Calculated properties

At the SevenNet-0 (machine-learned potential) level, AuRbCs4O2Te [P4/mmm, tetragonal] (at the lattice parameters of Cs4RbAuO2Se) shows a bulk modulus B_0 of 18 GPa.
According to PET-OMAD-S (machine-learned potential), ZrNbSi2Bi2 [P4mm, tetragonal] has a bulk modulus B_0 of 111 GPa.
At the MACE-MPA-0 (machine-learned potential) level, Ga3ZnAu2 [Pn-3m, cubic] shows a bulk modulus B_0 of 71 GPa.
At the GGA-PBEsol level, Cu2Sn3Pb [Pn-3m] shows a bulk modulus B_0 of 71 GPa.
According to GGA-PBEsol, Sc4Sb2GeP [P-3m1, trigonal] has a bulk modulus B_0 of 81 GPa.
At the r²SCAN level, Ta2Nb2Ru5 [Immm] shows a bulk modulus B_0 of 254 GPa.
According to GGA-PBEsol, Mo2NbGe2Si4 [Fmm2, orthorhombic] has a bulk modulus B_0 of 193 GPa.
At the PET-OMat-S (machine-learned potential) level, Ni2Fe2Co3Mn [P-4m2, tetragonal] (remark: not the ground state) shows a bulk modulus B_0 of 140 GPa.
According to HSE, Al4CN2O [I-42m, tetragonal] has a bulk modulus B_0 of 190 GPa.
According to DFT-LDA, InSCl [R3m, rhombohedral] has a bulk modulus B_0 of 30 GPa.
According to r²SCAN, Sn4AgAu2 [R-3m, rhombohedral] has a bulk modulus B_0 of 75 GPa.
At the r2SCAN+rVV10 level, MnCrSe4 [C2/m, monoclinic] shows a bulk modulus B_0 of 44 GPa.
According to MACE-MPA-0 (machine-learned potential), Al5RhCo4 [P4/mmm, tetragonal] has a bulk modulus B_0 of 192 GPa.
According to MACE-MPA-0 (machine-learned potential), Sn2Na2O5 [C2/m, monoclinic] has a bulk modulus B_0 of 55 GPa.
At the GGA-PBEsol level, Pt4YBa [F-43m, cubic] shows a bulk modulus B_0 of 159 GPa.
According to MACE-MPA-0 (machine-learned potential), copper has a bulk modulus B_0 of 131 GPa. In experiments on Cu (Fm-3m), the bulk modulus is 140 GPa (fcc).